formula  symmetry  case  functional  remark  result
Mn3Fe7Co2Pd2  P4mm  -  DFT (r2SCAN)  doubtful: it includes the strain energy of another functional's geometry  formation energy from the elements 0.18 eV per atom
Y4STe5  C2/m  -  DFT-PBEsol  -  formation energy from the elements -1.44 eV per atom
KBiN2  Fd-3m  -  DFT (r2SCAN)  -  ρ 4.294 g cm⁻³; mean NN distance 2.524 Å; lattice parameter a 9.488 Å; avg. NN distance at the Bi site (4 neighbors) 2.054 Å
MgPt4PdSb  P4/mmm  -1.5% biaxial strain in the (001) plane  v2-sregTM  -  average DOS within approximately ±0.2 eV of the Fermi level 0.355 states/eV per atom
Ba2HfOS3  Immm  -1% biaxial strain in the (001) plane  SCAN0  -  theoretical energy band gap 3.45 eV
Y4AuHg  P4/mmm  -  DFT (r2SCAN)  -  min. optical phonon freq. at Γ (imag. as negative) 44.89 cm⁻¹
BiInOS2  P4/nmm  -  rev-vdW-DF2  -  electron effective mass m* 0.33 mₑ
NbCo3Si5  I-4m2  -  DFT (r2SCAN)  -  average DOS within approximately ±0.2 eV of the Fermi level 0.303 states/eV per atom; Hill-averaged shear modulus G_H 89.39 GPa; Young's modulus E in the Hill approximation 232.3 GPa; elastic stiffness constant C11 327.2 GPa; elastic stiffness constant C12 110.7 GPa; elastic stiffness constant C13 141.4 GPa